Relaxed structures from a DFT study of an extra Cl atom in amorphous W64B20N16

They can include metastable forms, forms that only their symmetry keeps from distorting, and reference structures, such as a clean host or a free molecule. Many lattices were held, and may come from another functional. Learned potentials proposed many of the starting structures, and made any amorphous part.

A cell of the glass with one added Cl atom (22 B, 1 Cl, 18 N and 70 W atoms), relaxed in r2SCAN:
111
Lattice="11.5035 0.0284 0.0141 0.0335 10.9705 -0.273 0.0143 -0.2763 10.9662" pbc="T T T"
W 4.544 1.977 -0.032
W 7.188 0.297 0.067
W 2.232 0.824 0.119
B 0.75 6.833 0.302
W 0.222 9.17 0.473
W 10.009 0.591 0.633
W 4.443 7.795 0.63
W 9.934 6.741 0.7
W 4.379 4.611 0.761
B 2.186 7.539 0.942
N 8.482 10.211 1.019
W 6.997 3.022 1.065
W 7.06 5.735 1.125
W 7.07 8.537 1.076
W 9.608 3.699 1.316
N 5.982 1.335 1.414
W 0.549 2.438 1.392
B 2.814 2.959 1.381
W 2.623 9.718 1.542
W 5.109 10.531 1.534
W 1.538 5.188 1.719
B 8.964 5.621 2.213
W 9.73 9.15 2.238
N 10.067 1.818 2.324
B 5.754 4.232 2.502
N 11.518 3.988 2.592
W 0.481 7.718 2.718
B 5.171 8.579 2.696
W 0.416 0.097 2.751
N 3.169 5.597 3.012
W 2.953 1.212 3.083
W 5.386 6.309 3.135
W 3.022 7.571 3.157
W 8.163 7.371 3.317
W 5.858 2.181 3.399
W 3.65 3.72 3.444
W 7.707 4.538 3.531
W 10.633 5.52 3.52
B 1.712 9.537 3.589
N 4.744 0.446 3.653
W 8.691 2.251 3.775
Cl 8.851 10.644 3.779
B 10.198 7.615 4.243
W 6.445 10.335 4.158
W 11.322 2.621 4.255
W 3.924 9.746 4.33
N 11.323 0.611 4.712
W 1.889 5.596 4.724
N 7.085 1.389 4.815
W 11.04 9.564 4.812
N 7.338 8.419 4.87
N 5.051 5.679 4.994
N 4.772 2.854 5.157
W 1.756 0.337 5.361
B 0.148 4.454 5.485
W 6.974 6.182 5.515
W 1.716 8.286 5.469
N 9.682 2.286 5.577
W 1.956 2.949 5.575
W 9.341 4.361 5.672
W 6.694 3.226 5.884
W 4.168 7.202 5.975
W 8.951 8.191 6.105
B 5.05 10.789 6.055
W 11.182 6.53 6.247
W 4.088 4.456 6.318
W 6.107 8.885 6.397
N 8.974 6.207 6.514
W 7.013 0.739 6.736
B 0.711 9.983 6.739
W 10.844 0.968 6.756
W 4.147 1.719 6.932
B 10.221 9.885 6.934
W 3.222 9.879 7.151
W 0.331 3.747 7.626
W 2.226 6.726 7.642
B 6.063 6.893 7.575
B 1.04 8.537 7.632
W 9.057 2.725 7.658
N 7.199 10.162 7.728
B 2.554 3.189 7.801
W 6.788 4.724 7.901
B 4.449 5.952 8.033
W 1.586 1.178 8.061
N 0.577 5.609 8.201
B 9.759 8.799 8.171
W 9.065 6.577 8.497
W 5.414 -0.188 8.772
W 8.897 0.145 8.836
W 4.487 8.145 8.752
W 7.334 8.535 8.848
N 4.778 1.762 8.931
W 4.454 3.842 8.925
W 11.442 10.163 8.902
N 10.232 3.75 8.952
N 2.117 10.599 8.953
W 6.818 2.215 9.153
W 11.423 7.321 9.179
W 10.944 1.981 9.781
W 5.962 6.246 9.811
W 2.211 8.736 9.803
W 8.515 4.332 9.992
W 2.111 3.205 10.153
W 2.86 5.888 10.151
B 6.242 4.068 10.324
W 11.488 4.728 10.271
W 9.346 8.833 10.41
B 5.746 9.245 10.395
B 8.642 1.877 10.535
B 8.062 6.825 10.501
B 4.073 9.626 10.611

A cell of the glass after its guest was taken out (22 B, 18 N and 70 W atoms), relaxed in r2SCAN:
110
Lattice="11.5035 0.0284 0.0141 0.0335 10.9705 -0.273 0.0143 -0.2763 10.9662" pbc="T T T"
W 7.188 0.288 0.115
W 2.242 0.863 0.052
B 0.73 6.918 0.256
W 0.133 9.214 0.488
W 4.39 7.932 0.573
W 9.92 0.6 0.723
W 9.951 6.768 0.799
W 4.397 4.667 0.854
B 2.152 7.592 0.933
W 6.994 2.99 1.053
N 8.408 10.2 1.145
W 7.149 5.623 1.164
W 7.016 8.496 1.156
W 0.603 2.427 1.329
N 5.961 1.332 1.441
B 2.852 2.967 1.358
W 9.64 3.633 1.362
W 2.526 9.782 1.512
W 5.028 10.591 1.616
W 1.484 5.269 1.706
B 9.019 5.479 2.252
W 9.588 9.167 2.414
N 9.943 1.595 2.505
N 11.505 3.912 2.565
B 5.794 4.132 2.563
B 5.122 8.582 2.629
W 0.469 7.844 2.744
W 0.26 0.102 2.798
N 3.28 5.63 2.757
W 5.43 6.327 2.997
W 2.786 1.289 3.062
W 3.023 7.618 3.106
W 3.652 3.788 3.443
W 8.263 7.142 3.353
N 4.535 0.607 3.619
W 5.908 2.096 3.647
W 7.789 4.325 3.624
W 10.71 5.472 3.567
B 1.762 9.611 3.605
W 6.846 9.586 3.774
N 7.335 0.51 4.135
W 8.701 1.998 4.053
W 4.039 9.801 4.244
W 11.425 2.643 4.273
B 10.25 7.574 4.262
W 1.872 5.645 4.569
N 11.273 0.643 4.786
N 4.953 5.723 4.85
W 11.029 9.586 4.833
N 7.336 7.969 4.971
N 4.689 2.878 5.143
W 1.73 0.37 5.387
B 0.234 4.506 5.512
W 1.769 8.333 5.457
W 2.046 3.006 5.556
W 6.769 6.038 5.591
N 9.786 2.418 5.662
W 9.323 4.463 5.731
W 6.658 3.162 5.958
W 4.122 7.245 5.969
W 9.011 8.283 6.024
B 4.987 10.787 6.115
W 7.071 0.615 6.227
W 4.186 4.546 6.337
W 11.258 6.558 6.308
W 6.096 8.941 6.3
N 9.107 6.303 6.523
W 10.789 1.006 6.81
B 0.67 10.016 6.761
W 4.142 1.727 6.889
B 10.187 9.945 6.955
W 3.174 9.868 7.166
B 6.113 6.971 7.626
B 0.961 8.527 7.602
N 7.147 10.334 7.607
W 9.049 2.77 7.702
W 0.373 3.759 7.663
W 2.234 6.744 7.656
B 2.597 3.233 7.789
W 6.821 4.755 7.936
W 1.583 1.208 8.042
B 4.469 6.012 8.068
N 0.551 5.648 8.197
B 9.669 8.871 8.187
W 8.966 6.663 8.486
W 4.5 8.203 8.738
W 5.367 -0.172 8.759
W 8.841 0.202 8.83
W 7.319 8.703 8.842
N 4.836 1.807 8.876
W 4.495 3.871 8.929
W 11.394 10.202 8.935
N 2.061 10.584 8.919
N 10.267 3.758 8.978
W 6.867 2.22 9.175
W 11.362 7.356 9.167
W 2.184 8.746 9.82
W 10.948 1.989 9.857
W 5.978 6.271 9.856
W 8.541 4.343 10.017
W 2.138 3.273 10.139
W 2.891 5.947 10.154
B 6.257 4.057 10.346
W 11.501 4.773 10.287
B 5.735 9.279 10.433
W 9.296 8.854 10.46
B 8.653 1.89 10.579
B 8.062 6.835 10.583
B 4.072 9.803 10.577
W 4.579 1.72 10.897

A cell of the glass after its guest was taken out (22 B, 18 N and 70 W atoms), relaxed in r2SCAN:
110
Lattice="11.5035 0.0284 0.0141 0.0335 10.9705 -0.273 0.0143 -0.2763 10.9662" pbc="T T T"
W 7.076 0.346 0.014
W 4.545 2.078 -0.012
W 2.258 0.87 0.103
B 0.704 6.943 0.296
W 0.102 9.285 0.48
W 4.364 7.903 0.553
W 9.769 0.818 0.731
W 9.91 6.828 0.722
W 4.402 4.719 0.893
N 8.228 10.204 0.93
W 7.118 2.978 1.048
B 2.124 7.591 0.978
W 0.589 2.528 1.243
W 7.18 5.687 1.206
W 6.977 8.505 1.203
W 9.652 3.825 1.312
N 5.935 1.361 1.425
B 2.866 3.017 1.397
W 2.538 9.774 1.527
W 5.017 10.574 1.595
W 1.579 5.322 1.72
W 9.612 9.581 2.221
B 9.064 5.67 2.309
N 11.501 3.995 2.484
B 5.887 4.159 2.56
B 5.049 8.55 2.637
N 9.736 0.65 2.716
W 0.336 7.907 2.727
W 0.313 0.223 2.777
N 3.38 5.622 2.79
W 5.433 6.344 3.042
W 2.875 1.341 3.108
W 2.946 7.605 3.163
W 8.733 7.467 3.435
W 6.022 2.065 3.496
W 3.759 3.761 3.498
N 4.598 0.578 3.646
W 7.876 4.453 3.626
W 10.783 5.499 3.606
B 1.76 9.656 3.6
W 6.827 9.612 3.752
W 8.766 1.99 3.852
W 0.066 2.719 4.114
N 7.355 0.496 4.175
W 4.037 9.793 4.294
W 1.906 5.627 4.593
B 10.697 7.53 4.732
N 11.249 0.815 4.778
W 10.682 9.772 4.779
N 5.087 5.734 4.923
N 7.355 7.929 4.889
N 5.02 2.868 5.174
W 1.685 0.406 5.381
W 1.51 8.344 5.413
B 0.207 4.438 5.501
W 7.016 5.973 5.516
W 2.079 3.069 5.625
W 9.405 4.171 5.707
N 8.796 2.085 5.887
W 4.113 7.217 5.919
W 6.845 2.912 6.028
W 8.204 0.032 6.095
W 8.961 8.133 6.127
B 4.84 10.738 6.191
W 4.224 4.472 6.296
W 6.117 8.954 6.258
W 11.121 6.306 6.493
N 8.985 6.045 6.607
B 0.525 10.025 6.684
W 10.781 1.064 6.817
W 4.176 1.737 6.984
B 10.027 9.953 6.953
W 3.017 9.833 7.137
N 7.188 10.311 7.492
W 2.213 6.863 7.567
B 6.036 6.936 7.567
B 0.93 8.632 7.608
W 0.333 3.692 7.653
B 2.584 3.264 7.832
W 9.019 2.689 7.907
W 6.795 4.677 7.884
W 1.568 1.237 8.042
B 4.429 6.021 8.029
N 0.714 5.629 8.243
B 9.689 8.81 8.198
W 5.407 -0.184 8.65
W 8.996 6.619 8.558
W 4.468 8.229 8.691
W 8.795 0.174 8.829
W 7.274 8.643 8.758
N 4.735 1.787 8.941
N 10.251 3.915 8.938
W 11.338 10.254 8.917
W 4.455 3.921 8.973
N 2.015 10.635 8.95
W 6.733 2.229 9.158
W 11.404 7.364 9.178
W 10.935 2.07 9.842
W 5.965 6.277 9.82
W 2.151 8.809 9.812
W 8.511 4.369 10.015
W 2.154 3.271 10.146
W 2.796 5.986 10.094
W 11.524 4.823 10.261
B 8.647 1.973 10.369
B 6.249 4.07 10.378
W 9.264 8.902 10.405
B 5.718 9.23 10.409
B 8.017 6.885 10.576
B 4.052 9.73 10.576

A cell of the glass after its guest was taken out (22 B, 18 N and 70 W atoms), relaxed in r2SCAN:
110
Lattice="11.5035 0.0284 0.0141 0.0335 10.9705 -0.273 0.0143 -0.2763 10.9662" pbc="T T T"
W 4.621 2.115 -0.037
W 2.355 0.886 0.075
W 7.241 0.2 0.178
B 0.725 6.934 0.29
W 0.13 9.285 0.452
W 9.962 0.782 0.639
W 4.39 7.918 0.581
W 9.939 6.838 0.76
W 4.402 4.714 0.868
B 2.149 7.598 0.958
W 7.179 2.968 1.079
W 6.982 8.373 1.103
W 0.641 2.505 1.236
W 7.193 5.644 1.204
W 9.697 3.84 1.29
N 5.94 1.408 1.413
B 2.901 3.004 1.37
W 2.529 9.783 1.498
W 5.132 10.591 1.62
W 1.569 5.331 1.706
N 7.318 10.265 1.817
W 9.348 9.656 2.037
B 9.076 5.66 2.315
N 0.016 3.926 2.446
N 9.618 0.673 2.642
B 5.89 4.159 2.561
W 0.331 7.925 2.678
B 5.11 8.545 2.698
W 0.202 0.16 2.772
N 3.362 5.628 2.78
W 2.81 1.29 3.035
W 5.44 6.324 3.045
W 2.994 7.639 3.132
W 8.751 7.489 3.415
W 6.031 2.109 3.495
W 3.739 3.762 3.45
N 4.578 0.634 3.599
W 7.894 4.443 3.615
W 10.791 5.447 3.591
B 1.717 9.653 3.583
W 6.917 9.636 3.723
W 8.752 1.992 3.925
W 0.059 2.676 4.104
W 3.976 9.866 4.266
N 7.253 0.582 4.386
W 1.877 5.666 4.542
B 10.715 7.457 4.644
W 10.849 9.659 4.728
N 11.141 0.79 4.774
N 5.06 5.744 4.923
N 7.346 7.957 4.87
N 4.931 2.903 5.148
W 1.639 0.402 5.358
W 1.563 8.316 5.405
W 2.115 3.036 5.549
B 0.243 4.422 5.478
W 6.997 6.021 5.505
W 9.415 4.231 5.767
N 8.734 2.159 5.939
W 4.128 7.254 5.918
W 6.792 3.11 5.995
W 8.976 8.166 6.116
B 5.028 10.736 6.113
W 4.187 4.525 6.298
W 6.156 8.889 6.305
W 7.187 0.56 6.435
N 9.024 6.132 6.526
W 11.165 6.318 6.474
B 0.587 10.024 6.677
W 10.68 1.002 6.778
W 4.256 1.716 6.887
B 10.161 9.907 6.914
W 3.152 9.882 7.108
W 0.362 3.689 7.61
W 2.248 6.842 7.587
B 6.051 6.9 7.573
B 1.007 8.621 7.607
N 7.127 10.215 7.676
B 2.612 3.209 7.774
W 9.015 2.69 7.934
W 6.772 4.719 7.931
W 1.537 1.23 7.958
B 4.445 6.007 8.036
N 0.735 5.603 8.219
B 9.728 8.808 8.165
W 9.055 6.568 8.507
W 4.48 8.194 8.707
W 5.376 -0.2 8.77
W 8.81 0.115 8.849
W 7.323 8.576 8.834
N 4.793 1.783 8.892
W 4.477 3.875 8.929
N 10.281 3.905 8.918
W 11.39 10.238 8.874
N 2.073 10.674 8.914
W 6.814 2.196 9.192
W 11.455 7.352 9.177
W 10.969 2.058 9.772
W 5.954 6.248 9.843
W 2.19 8.838 9.756
W 8.528 4.379 10.027
W 2.176 3.269 10.123
W 2.867 5.973 10.091
W 0.048 4.774 10.221
B 8.683 1.92 10.404
B 6.258 4.026 10.397
W 9.346 8.833 10.382
B 5.737 9.234 10.389
B 8.065 6.812 10.515
B 4.087 9.751 10.6

A cell of the glass after its guest was taken out (22 B, 18 N and 70 W atoms), relaxed in r2SCAN:
110
Lattice="11.5035 0.0284 0.0141 0.0335 10.9705 -0.273 0.0143 -0.2763 10.9662" pbc="T T T"
W 2.302 0.888 0.093
W 7.244 0.196 0.193
B 0.719 6.942 0.3
W 0.112 9.292 0.468
W 4.414 7.88 0.569
W 9.988 0.78 0.673
W 4.408 4.693 0.814
W 9.906 6.851 0.753
B 2.154 7.593 0.952
W 7.143 2.975 1.064
W 6.968 8.395 1.129
W 7.172 5.649 1.165
W 0.602 2.511 1.286
W 9.698 3.846 1.302
N 5.912 1.401 1.373
B 2.869 3.011 1.378
W 2.55 9.773 1.499
W 5.128 10.57 1.597
W 1.532 5.355 1.759
N 7.304 10.306 1.852
W 9.358 9.629 2.072
B 9.041 5.66 2.304
N 11.515 3.959 2.539
B 5.84 4.178 2.526
N 9.631 0.613 2.66
W 0.297 7.949 2.718
B 5.123 8.541 2.711
W 0.251 0.17 2.766
N 3.309 5.654 2.839
W 5.419 6.299 3.025
W 2.862 1.314 3.075
W 2.984 7.657 3.126
W 5.873 2.13 3.419
W 8.687 7.469 3.427
W 3.699 3.789 3.479
N 4.603 0.566 3.613
W 7.827 4.431 3.594
W 10.747 5.487 3.603
B 1.777 9.644 3.58
W 6.914 9.723 3.747
W 8.751 2.054 3.872
W 11.49 2.696 4.238
W 4.031 9.831 4.319
N 7.234 0.788 4.458
W 1.878 5.673 4.589
N 11.31 0.67 4.724
B 10.654 7.509 4.683
W 10.624 9.711 4.72
N 5.013 5.694 4.898
N 7.305 7.971 4.88
N 4.933 2.814 5.223
W 1.712 0.354 5.37
W 1.489 8.339 5.391
N 9.798 2.403 5.548
B 0.253 4.509 5.539
W 6.902 6.023 5.481
W 2.046 3.038 5.61
W 9.36 4.384 5.684
W 6.867 2.793 5.835
W 4.093 7.21 5.922
W 8.91 8.194 6.13
W 8.065 0.144 6.234
B 4.878 10.713 6.218
W 4.223 4.454 6.303
W 6.127 8.925 6.331
W 11.122 6.385 6.505
N 8.905 6.131 6.641
W 10.807 1.039 6.746
B 0.515 9.977 6.662
B 10.03 9.973 6.919
W 4.151 1.691 6.95
W 3.018 9.8 7.144
B 6.006 6.877 7.546
W 2.213 6.839 7.585
B 0.918 8.592 7.579
N 7.162 10.321 7.599
W 9.05 2.703 7.698
W 0.375 3.72 7.68
B 2.613 3.248 7.822
W 6.875 4.63 7.801
W 1.597 1.227 8.05
B 4.373 6.005 8.045
B 9.69 8.813 8.186
N 0.698 5.638 8.275
W 8.998 6.612 8.571
W 5.382 -0.201 8.712
W 4.484 8.197 8.711
W 7.3 8.646 8.81
W 8.841 0.179 8.885
N 4.813 1.779 8.907
W 4.52 3.868 8.91
N 10.256 3.91 8.899
W 11.349 10.253 8.88
N 2.032 10.628 8.95
W 6.855 2.179 9.164
W 11.41 7.376 9.197
W 10.945 2.087 9.786
W 6.018 6.202 9.755
W 2.169 8.8 9.79
W 8.559 4.313 9.967
W 2.163 3.27 10.137
W 2.872 5.96 10.081
W 0.044 4.782 10.259
B 6.272 4.001 10.365
W 9.313 8.869 10.397
B 5.73 9.257 10.388
B 8.672 1.902 10.473
B 8.034 6.852 10.543
B 4.071 9.723 10.581
W 4.593 1.827 10.918
